Computed values

When CoNi$_4$ [R-3m] is calculated with PBEsol+SOC, the N(E) within ~0.2 eV of E$_F$ is 1.354 states/eV per atom, the largest single-site spin moment (m$_{max}$) is 1.659 μ_B and the largest orbital moment magnitude on any atom is 0.070 μ_B.
When FeRuPt$_4$Ni$_4$ [P4mm] (under biaxial strain of +1.5% in the (110) plane) is calculated with r2SCAN, the N(E) within ~0.2 eV of E$_F$ is 0.990 states/eV per atom, the spin polarisation near the Fermi level is -42.04 % and the largest single-site spin moment (m$_{max}$) is 3.134 μ_B.
When YGaGe [P63/mmc] is calculated with LDA, the N(E) within ~0.2 eV of E$_F$ is 0.318 states/eV per atom.
We ran r2SCAN on LuScNi$_2$Ga$_4$ [Amm2] and found that its N(E) within ~0.2 eV of E$_F$ is 0.347 states/eV per atom.
When AuAg$_8$ [I4/mmm] (under biaxial strain of +1.5% in the (001) plane) is calculated with LDA, the N(E) within ~0.2 eV of E$_F$ is 0.266 states/eV per atom.
We ran AM05 on V$_4$Pd$_3$Pt [Fmm2] and found that its N(E) within ~0.2 eV of E$_F$ is 1.221 states/eV per atom.
We ran PBEsol on Ba$_3$GeAlSn$_2$ [Imm2] (-1.5% uniaxial deformation along [100]) and found that its N(E) within ~0.2 eV of E$_F$ is 0.520 states/eV per atom, its E$_{strained}$ − E$_{unstrained}$ is 1.584 meV/atom and its axial stress under uniaxial loading (tensile positive) is -0.925 GPa.
We ran BLYP on HfNi$_4$S$_4$ [I-42m] (under biaxial strain of +1% in the (110) plane) and found that its N(E) within ~0.2 eV of E$_F$ is 0.882 states/eV per atom.
When Ir$_3$Co$_4$Rh [P4mm] is calculated with PBEsol, the N(E) within ~0.2 eV of E$_F$ is 1.265 states/eV per atom, the spin polarisation near the Fermi level is -13.92 % and the largest single-site spin moment (m$_{max}$) is 1.668 μ_B.
We ran r²SCAN+SOC on HfTa2Ge2 [P4/mbm] (-2% uniaxial strain along [110]) and found that its N(E) within ~0.2 eV of E$_F$ is 0.222 states/eV per atom.
When MnFe$_2$Pt$_2$Ni [P4/mmm] is calculated with r2SCAN (remark: not the ground state), the N(E) within ~0.2 eV of E$_F$ is 0.749 states/eV per atom, the spin polarisation near the Fermi level is -61.08 % and the largest single-site spin moment (m$_{max}$) is 3.989 μ_B.
When CdAuP [P63/mmc] is calculated with r2SCAN, the N(E) within ~0.2 eV of E$_F$ is 0.286 states/eV per atom.
When Co$_3$CuNi$_4$ [Cm] is calculated with HSE06, the N(E) within ~0.2 eV of E$_F$ is 0.206 states/eV per atom, the spin polarisation near the Fermi level is -5.23 % and the largest single-site spin moment (m$_{max}$) is 2.194 μ_B.
When 1T-palladium diselenide [P-3m1] (-2.4% uniaxial deformation along [0001]) is calculated with HSE12s, the N(E) within ~0.2 eV of E$_F$ is 0.296 states/eV per atom and the avg. Fermi velocity v$_F$ is 5.324 10⁵ m/s.
We ran r2SCAN on dinickel germanide [P6$_3$/mmc] and found that its N(E) within ~0.2 eV of E$_F$ is 0.582 states/eV per atom.
We ran LDA on CoPt$_3$GeSi$_3$ [Pm] (under biaxial strain of -2.4% in the (010) plane) and found that its N(E) within ~0.2 eV of E$_F$ is 0.274 states/eV per atom.
When Fe$_4$CoSi$_2$ [R-3m] (lattice parameters set to Fe$_4$CoGe$_2$ values) is calculated with BEEF-vdW, the N(E) within ~0.2 eV of E$_F$ is 0.472 states/eV per atom, the spin polarisation near the Fermi level is 12.28 % and the largest single-site spin moment (m$_{max}$) is 2.395 μ_B.
When NbWPt6 [P4/mmm] is calculated with PBEsol, the N(E) within ~0.2 eV of E$_F$ is 1.508 states/eV per atom.
We ran SG4 on CsCl-type RhIn [Pm-3m] (under biaxial strain of -1.5% in the (001) plane) and found that its N(E) within ~0.2 eV of E$_F$ is 0.393 states/eV per atom, its avg. Fermi velocity v$_F$ is 5.246 10⁵ m/s and its average in-plane normal stress (+ tensile, − compressive) is 0.768 GPa.
We ran WC on SiPd$_2$ [I4/mmm] and found that its N(E) within ~0.2 eV of E$_F$ is 0.353 states/eV per atom.
We ran r2SCAN on Fe5BiSe4 [Immm] (remark: not the ground state) and found that its N(E) within ~0.2 eV of E$_F$ is 0.635 states/eV per atom, its spin polarisation near the Fermi level is -55.81 % and its largest single-site spin moment (m$_{max}$) is 3.472 μ_B.
When SnGe$_3$Pb$_6$ [I-4m2] (under biaxial strain of -1.5% in the (001) plane) is calculated with v2-sregTM, the N(E) within ~0.2 eV of E$_F$ is 0.185 states/eV per atom.
We ran PBEsol on Ru$_3$Co$_2$ [I4/mmm] (+2.4% uniaxial deformation along [001]) and found that its N(E) within ~0.2 eV of E$_F$ is 1.312 states/eV per atom, its spin polarisation near the Fermi level is -7.38 %, its largest single-site spin moment (m$_{max}$) is 1.197 μ_B, its spin-orbit-induced magnetic anisotropy energy (positive for an easy axis) is -0.008 meV/atom, its MCA energy density (+ easy axis, − easy plane) is -0.104 MJ/m³ and its element-resolved orbital moment for the most magnetic element is 0.050 μ_B.
We ran r2SCAN on Zr$_4$Ir$_2$Co [R-3m] and found that its N(E) within ~0.2 eV of E$_F$ is 0.525 states/eV per atom, its spin polarisation near the Fermi level is 31.03 % and its largest single-site spin moment (m$_{max}$) is 1.566 μ_B.
When ReCo2Si [Fm-3m] (on the lattice of MnCo2Si) is calculated with HSE06, the N(E) within ~0.2 eV of E$_F$ is 0.242 states/eV per atom, the spin polarisation near the Fermi level is 66.46 % and the largest single-site spin moment (m$_{max}$) is 1.731 μ_B.
When Ti$_2$W$_2$C$_3$ [R-3m] is calculated with PBEsol, the N(E) within ~0.2 eV of E$_F$ is 0.472 states/eV per atom.
When Hf2NbMo3 [R-3m] (+1% biaxial strain in the (0001) plane) is calculated with PBEsol, the N(E) within ~0.2 eV of E$_F$ is 0.600 states/eV per atom, the E$_{strained}$ − E$_{unstrained}$ is 3.227 meV/atom and the average in-plane normal stress (+ tensile, − compressive) is 3.120 GPa.
We ran GAM on MnPdNi [C2/m] (pressure: 7.5 GPa) and found that its N(E) within ~0.2 eV of E$_F$ is 0.607 states/eV per atom, its spin polarisation near the Fermi level is -54.09 % and its largest single-site spin moment (m$_{max}$) is 3.851 μ_B.
We ran LDA on Au$_2$InSn [R-3m] and found that its N(E) within ~0.2 eV of E$_F$ is 0.415 states/eV per atom and its avg. Fermi velocity v$_F$ is 11.61 10⁵ m/s.
We ran MS-B86bl on Tl$_4$Bi$_3$Sb [I4/mmm] and found that its N(E) within ~0.2 eV of E$_F$ is 0.463 states/eV per atom.
When TaMnPd6 [P4/mmm] (at 10 GPa) is calculated with PBEsol, the N(E) within ~0.2 eV of E$_F$ is 0.313 states/eV per atom, the spin polarisation near the Fermi level is 30.91 %, the G$_H$ is 108.8 GPa, the polycrystalline Young's modulus (Hill) is 285.6 GPa, the elastic tensor component C$_{11}$ is 350.0 GPa and the elastic tensor component C$_{12}$ is 214.0 GPa.
We ran LDA on Ti$_6$O [P-31m] (+1% uniaxial deformation along [0001]) and found that its N(E) within ~0.2 eV of E$_F$ is 0.794 states/eV per atom.